{"compound": "Si(111), with one OH on each top Si atom", "system": "reaction O-H* + InMe3 → O-InMe2* + CH4 (first ligand exchange), 1.15 nm² surface cell", "method": "r2SCAN+rVV10", "equilibrium length of the product's newly created In-O bond [Å]": 2.07}